Q: What does HSE give for the Co_Ge defect in rutile GeO2 [P42/mnm, #136] (charge -2, spin 3/2, about D2h symmetry, nucleus: Co with 6 O at 2.01 Å, part of the defect and with the most spin) (remark: transition-metal guests' couplings missed their lab check; the orbital term is left out, and may be large)?
A: The cobalt-59 hyperfine interaction tensor eigenvalue closest to zero is -123 MHz, the intermediate-magnitude principal value of the ⁵⁹Co hyperfine tensor is -153 MHz, the principal value of A(⁵⁹Co) with the largest absolute value is -236 MHz and the cobalt-59 Fermi contact coupling due to core polarisation is -231 MHz.